First-principles data

When a wurtzite-structured Al0.75Sc0.25N bulk crystal (ordered alloy with zigzag chains of the rarer cation, stress-free) is calculated with PBEsol on r²SCAN+rVV10 geometries (remark: not checked against measurements), the optical permittivity normal to (0001) is 5.38.
When a wurtzite-structured Al0.67Sc0.33N bulk crystal (ordered alloy with zigzag chains of the rarer cation, at +2% biaxial strain in its (0001) plane) is calculated with PBEsol on r²SCAN+rVV10 geometries (remark: not checked against measurements), the optical permittivity normal to (0001) is 5.82.